Formula	Space group	Case	Functional	Result
orthorhombic CuS	Cmcm, orthorhombic	-	GGA-PBEsol	logarithmic mean energy of the phonons that couple 9.5 meV; product of λ and the phonons' mean square energy 118 meV²
Ge2NiY3Zn3	P-62m, hexagonal	-	GGA-PBEsol	logarithmic mean energy of the phonons that couple 15.9 meV; product of λ and the phonons' mean square energy 96 meV²
Er2NiS	R-3m, rhombohedral	spin-orbit: if heavy	r²SCAN	logarithmic mean energy of the phonons that couple 5.52 meV; London penetration depth without defects in r2SCAN, with any correction for spin-orbit coupling 80 nm; coherence length without defects in r2SCAN, with any correction for spin-orbit coupling 111 nm; spread of the superconducting gap over the Fermi surface in r2SCAN, with any correction for spin-orbit coupling 52 %; product of λ and the phonons' mean square energy in r2SCAN, with any correction for spin-orbit coupling 79 meV²
TiNb3C4	Cmmm	-	GGA-PBEsol	logarithmic mean energy of the phonons that couple 34.5 meV; London penetration depth without defects 39 nm; coherence length without defects 81 nm; spread of the superconducting gap over the Fermi surface 32 %; product of λ and the phonons' mean square energy 1358 meV²
hexagonal Pd2Ge	P-62m	-	GGA-PBEsol	logarithmic mean energy of the phonons that couple 9.4 meV; product of λ and the phonons' mean square energy 53 meV²
BaCuGa	P63/mmc	spin-orbit: if heavy	r²SCAN	logarithmic mean energy of the phonons that couple 7.5 meV; London penetration depth without defects in r2SCAN, with any correction for spin-orbit coupling 59 nm; coherence length without defects in r2SCAN, with any correction for spin-orbit coupling 181 nm; spread of the superconducting gap over the Fermi surface in r2SCAN, with any correction for spin-orbit coupling 49 %; product of λ and the phonons' mean square energy in r2SCAN, with any correction for spin-orbit coupling 77 meV²
BaCa6Mg6	Immm	-	GGA-PBEsol	logarithmic mean energy of the phonons that couple 10.3 meV; product of λ and the phonons' mean square energy 71 meV²
AgBaGe	P63/mmc, hexagonal	spin-orbit: if heavy	r²SCAN	logarithmic mean energy of the phonons that couple 9.1 meV; London penetration depth without defects in r2SCAN, with any correction for spin-orbit coupling 59 nm; coherence length without defects in r2SCAN, with any correction for spin-orbit coupling 555 nm; spread of the superconducting gap over the Fermi surface in r2SCAN, with any correction for spin-orbit coupling 80 %; product of λ and the phonons' mean square energy in r2SCAN, with any correction for spin-orbit coupling 60 meV²
Al2GeSc	I4/mmm, tetragonal	-	GGA-PBEsol	logarithmic mean energy of the phonons that couple 19.4 meV; product of λ and the phonons' mean square energy 163 meV²
rock-salt CV	-	-	GGA-PBEsol	logarithmic mean energy of the phonons that couple 31.9 meV; London penetration depth without defects 43 nm; coherence length without defects 25 nm; spread of the superconducting gap over the Fermi surface 59 %; product of λ and the phonons' mean square energy 1402 meV²
In4SbS3	I4/mmm	-	GGA-PBEsol	logarithmic mean energy of the phonons that couple 12.4 meV; London penetration depth without defects 52 nm; coherence length without defects 72 nm; spread of the superconducting gap over the Fermi surface 37 %; product of λ and the phonons' mean square energy 204 meV²
B6Hf3Nb2	Cmmm, orthorhombic	-	r²SCAN	logarithmic mean energy of the phonons that couple 32.0 meV; product of λ and the phonons' mean square energy in r2SCAN 636 meV²
TiNbB	Cmcm	-	GGA-PBEsol	logarithmic mean energy of the phonons that couple 21.6 meV; London penetration depth without defects 46 nm; coherence length without defects 80 nm; spread of the superconducting gap over the Fermi surface 49 %; product of λ and the phonons' mean square energy 496 meV²
Ti3C2N	P-3m1	-	r²SCAN	logarithmic mean energy of the phonons that couple 45.7 meV; product of λ and the phonons' mean square energy in r2SCAN 944 meV²
CNb2	P-3m1, trigonal	-	GGA-PBEsol	logarithmic mean energy of the phonons that couple 16.3 meV; London penetration depth without defects 73 nm; coherence length without defects 1210 nm; product of λ and the phonons' mean square energy 386 meV²
CdSc8S4	I4/m	-	GGA-PBEsol	logarithmic mean energy of the phonons that couple 15.9 meV; London penetration depth without defects 120 nm; coherence length without defects 732 nm; product of λ and the phonons' mean square energy 173 meV²